Computed values

[rev-vdW-DF2] reaction Al(C2H5)* + H* → Al* + C2H6* on Al-terminated θ-CuAl2(001) (remark: this method puts whole depositions too far uphill): reaction energy with each species adsorbed separately = -0.46 eV
[HSE06-D3(BJ)//r2SCAN+rVV10] AlN(0001), with NH2 on three in four of the top Al atoms and NH3 on the rest, reaction N-H* + HfCp(NMe2)3 → N-Hf(NMe2)3* + CpH (HfCp(NMe2)3 = (cyclopentadienyl)tris(dimethylamido)hafnium), 1.00 nm² cell (remark: not checked against measurements; other bonds change too; the gaseous product is hardly bound there; the polar slab has an unscreened field): reaction energy from the separated reactants to the adsorbed products = 0.56 eV
[RPBE//r2SCAN+rVV10] bare cubic TaN(100), distorted, reaction HfI4 → HfI3* + I*, 1.54 nm² cell (remark: not checked against measurements; a structure isn't fully relaxed; its electronic state is in doubt; the ideal slab's distortion is peculiar to this cell; the product is barely a minimum): reaction energy from the separated reactants to the adsorbed products = -1.06 eV
[r2SCAN+rVV10//rev-vdW-DF2] bond scission of adsorbed CH₃NH₂ that gives CH₂NH₂* and H* on molybdenum (111) (remark: not checked against measurements): reaction energy with each species adsorbed separately = -0.43 eV
[rev-vdW-DF2] the reaction CH2C(CH2)CH2O* + O* → CH2C(CH)CH2O* + OH* on Ru(10-15) (remark: not checked against measurements): reaction energy with each species adsorbed separately = 0.32 eV
[r2SCAN+rVV10//rev-vdW-DF2] bond cleavage in MoO(NH₃)Cl₂* yielding MoO(NH₃)Cl* and Cl* on the Mo/N-terminated (001) facet of β-phase Mo₂N (remark: this method puts whole depositions too far uphill): reaction energy with each species adsorbed separately = -0.38 eV
[optB88-vdW//rev-vdW-DF2] the reaction CF3C(O)2CHC(CF3)O* → hfac* + O* on Cu(111), hfac: hexafluoroacetylacetonate (remark: not checked against measurements): reaction energy with each species adsorbed separately = 0.09 eV
[r2SCAN on r2SCAN+rVV10 geometries] amorphous SiBCN with 8% H (modelled as Si28B24N54C8H10), reaction Si-N + H2O → Si-OH + H-N of one molecule with one Si-N bond, lowest found in a search over such bonds (remark: the same calculation in r2SCAN+rVV10 missed its lab check on reaction energies; the glass is a bond-switching model; this glass's gap and easiest reactions may be those of defects): overall reaction energy from the free gas molecule and guest-free glass to the product (negative if downhill) = -3.02 eV
[ωB97M-V//r2SCAN+rVV10] amorphous Si₃N₄, surface groups: 4.3 NH₂/nm² + 4.3 NH/nm², reaction N-H* + HfCp(NMe2)3 → N-Hf(C5H5)(NMe2)2* + HNMe2 (HfCp(NMe2)3 = (cyclopentadienyl)tris(dimethylamido)hafnium) at a full inhibitor layer of methanesulfonic acid (bound by MeSO3H + NH2* → CH3SO3* + NH3; 3.4 per nm²), 1.16 nm² cell (remark: not checked against measurements; a spectator ligand has slipped on or left its metal; its edge-sharing tetrahedra may be unusually reactive; one patch of a glass that a learned potential made; the slab has a lower form): reaction energy from the separated reactants to the adsorbed products = 1.19 eV, reaction energy between isolated reactants and isolated products = 1.43 eV
[optB88-vdW//rev-vdW-DF2] SiHCl(ads) → SiCl(ads) + H(ads) on Ti₅Si₃(0001) with mixed Si/Ti termination (remark: not checked against measurements; the program warned about an electronic state): reaction energy with each species adsorbed separately = -0.50 eV
[optB88-vdW//r2SCAN+rVV10] Co (0001), bare, reaction BuPO3H2 → C4H10O3P* + H* (by C-H scission; BuPO3H2 = butylphosphonic acid), 1.47 nm² cell (remark: not checked against measurements): reaction energy from the separated reactants to the adsorbed products = -0.88 eV
[optB88-vdW//rev-vdW-DF2] surface reaction RhCl(PF₃)_ads → RhCl_ads + PF₃_ads over Rh(211) (remark: this method puts whole depositions too far uphill): reaction energy with each species adsorbed separately = -0.18 eV
[rev-vdW-DF2//r2SCAN+rVV10] Ag(111) with 3.5 Br per nm² on its terrace, etch step *AgBr + *Br → AgBr2(g) (the Ag is an adatom, and takes Br from the terrace), 1.15 nm² cell (remark: not checked against measurements; another form of the site takes a further ligand with no barrier; its electronic state is in doubt; the open-shell product is less sure): ΔE to the separated products = 2.89 eV
[RPBE//rev-vdW-DF2] reaction CH3CH2CH2C* → CH3CH2CHC* + H* on Si-terminated ZrSi2(021) (axes c < a < b) (remark: not checked against measurements): reaction energy with each species adsorbed separately = 0.33 eV
[RPBE//r2SCAN+rVV10] bare W(110), reaction RuCp2 → Ru(C5H5)* + C5H5* (RuCp2 = bis(cyclopentadienyl)ruthenium), 1.13 nm² cell (remark: not checked against measurements): reaction energy from the separated reactants to the adsorbed products = -2.34 eV
[HSE06-D3(BJ)//r2SCAN+rVV10] amorphous HfO₂ film surface with an areal OH density of 6.7/nm², reaction O-H* + MoO2Br2 → O-MoO2Br* + HBr, 1.19 nm² cell (remark: not checked against measurements; one patch of a glass that a learned potential made): reaction energy from the separated reactants to the adsorbed products = -1.58 eV, reaction energy between isolated reactants and isolated products = -1.27 eV, product desorption energy = 0.32 eV
[HSE06-D3(BJ)//r2SCAN+rVV10 with a CCSD(T) cluster correction] Si(100)-2×1 with the dangling bond of every dimer atom saturated by one Cl, etch step (*Si)2(*SiCl)Si• + XeF2(g) → (*Si)2(*SiCl)SiF + XeF(g) (the dangling bond taking F from XeF2), 1.18 nm² cell (remark: not checked against measurements): ΔE_rxn with reactants and products at infinite separation = -3.18 eV, ΔE (separated reactants → adsorbed products) = -3.36 eV, desorption energy of the gas-phase product = 0.18 eV
[optB88-vdW//rev-vdW-DF2] CHCN* → CH* + CN* on N/Ti-terminated TiN(100) (remark: not checked against measurements): reaction energy with each species adsorbed separately = 1.18 eV
[rev-vdW-DF2] bond-breaking step CH₂C* → CHC* + H* on oxygen-precovered iridium (111), 7.8 O nm⁻², 1.03 nm² cell (remark: not checked against measurements): reaction energy with each species adsorbed separately = 1.27 eV
[rev-vdW-DF2//r2SCAN+rVV10] Cu₂O(100) slab with 5.6 bridge-bonded OH per nm² (native Cu oxide model), reaction WCl5 → WCl4* + Cl* (with one of the surface's O pulled off it and onto the W, so that the unit has no bond to the surface), 1.43 nm² cell (remark: not checked against measurements; other bonds change too): reaction energy from the separated reactants to the adsorbed products = -1.98 eV
[optB88-vdW//rev-vdW-DF2] SiHF* -> SiH* + F* on PtSi(011) with Si termination, in the b < a < c setting (remark: not checked against measurements): reaction energy with each species adsorbed separately = -0.33 eV
[rev-vdW-DF2] dissociation of Al(CH₃CH(CH₂)CH₃)3Br* into Al(CH₃CH(CH₂)CH₃)2Br* and CH₃CH(CH₂)CH₃* on Al/Sc-terminated Al₃Sc(111) (remark: this method puts whole depositions too far uphill): reaction energy with each species adsorbed separately = -0.62 eV
[HSE06-D3(BJ)//r2SCAN+rVV10] amorphous Al₂O₃ film surface with an areal OH density of 7.2/nm², reaction O-H* + MoO2Cl2 → O-MoO2Cl* + HCl at a full inhibitor layer of CF3C2H4SH (bound by CF3C2H4SH + OH* → C3H4SF3* + H2O; 2.7 per nm²), less one molecule per cell,, 1.11 nm² cell (remark: not checked against measurements; one patch of a glass that a learned potential made; the slab has a lower form): reaction energy from the separated reactants to the adsorbed products = -0.99 eV, reaction energy between isolated reactants and isolated products = -0.67 eV
[rev-vdW-DF2//r2SCAN+rVV10] otherwise H-covered Ge(001)-2×1, reaction SiH2Cl* + H* → SiH2* + HCl(g) (elimination from an adsorbed fragment; the group's Cl leaves with the other site's H) at neighbouring atoms of two dimers in one row (Ge-SiH2Cl and Ge-H), 2.56 nm² cell (remark: not checked against measurements): reaction energy to separated products at the most favourable site found = 1.64 eV
[optB88-vdW//rev-vdW-DF2] SiClI₂(ads) → SiClI(ads) + I(ads) on Si-terminated NiSi₂(111) (remark: not checked against measurements): reaction energy with each species adsorbed separately = -0.07 eV
[rev-vdW-DF2//r2SCAN+rVV10] methylated amorphous SiO2 (a model of SiOCH), with 2.8 Si-CH3 and 1.4 OH per nm², reaction O-H* + HfCp(NMe2)3 → O-Hf(NMe2)3* + CpH (HfCp(NMe2)3 = (cyclopentadienyl)tris(dimethylamido)hafnium), 1.45 nm² cell (remark: not checked against measurements; one patch of a glass that a learned potential made; the slab may have a lower form): reaction energy between isolated reactants and isolated products = -0.76 eV
[HSE06-D3(BJ)//r2SCAN+rVV10] otherwise bare Si(001)-2×1 surface with a full top layer of Ge atoms, reaction As (second layer) + Ge (top layer) → As (top layer) + Ge (second layer) (direct exchange between the top two layers; the two bonded atoms swap places directly, with no adatom or vacancy to help), 2.36 nm² cell (remark: not checked against measurements): E_rxn = -0.49 eV
[optB88-vdW//rev-vdW-DF2] CH₃Cl(ads) → CH₃(ads) + Cl(ads) on Si-terminated NbSi₂(101̄2) (remark: not checked against measurements): reaction energy with each species adsorbed separately = -1.93 eV
[r2SCAN+rVV10//rev-vdW-DF2] formation of CO₂* and H* from adsorbed COOH on (010)-oriented ScSi with Sc/Si surface termination (Miller indices for c < a < b) (remark: not checked against measurements; the program warned about an electronic state): reaction energy with each species adsorbed separately = -1.35 eV
[r2SCAN+rVV10//rev-vdW-DF2] the reaction SiCl2F2* → SiClF2* + Cl* on Si-terminated CoSi2(111) (remark: not checked against measurements): reaction energy with each species adsorbed separately = -0.98 eV
[ωB97M-V//r2SCAN+rVV10] otherwise clean GaN(10-10), reaction CH3* + H* → CH4(g) (recombinative desorption) at two bonded surface atoms (Ga-CH3 and N-H), 1.32 nm² cell (remark: not checked against measurements): E_rxn to fully separated products = 1.75 eV, E_rxn, adsorbed final state, no desorption = 1.47 eV, E_des of the gaseous product = 0.28 eV
[r2SCAN+rVV10] bare Pt(111) facet, reaction Cl* + SiMe3* → SiMe3Cl (ligand's removal by a reducing agent's fragment; following SiMe3Cl → SiMe3* + Cl*; the grafted Si is bonded to one Pt of the surface), 1.07 nm² cell (remark: not checked against measurements; its electronic state is in doubt): E_rxn to fully separated products = 1.49 eV, E_rxn, adsorbed final state, no desorption = 0.69 eV, E_des of the gaseous product = 0.80 eV